formula	space group	case	method	remark	electronic band gap (PBE-based GGA-1/2, corrected orbitals: H 1s, O 2p) [eV]
orthorhombic TbHO	#62	shells: H 1s O 2p	PBE-1/2 on H 1s and O 2p	4f levels left out	5.71